First-principles data

We ran rVV10 on an isolated sheet of monoclinic SnFBr (P21/m) (2 layers) and found that its energy of cleavage is 0.44 J/m2.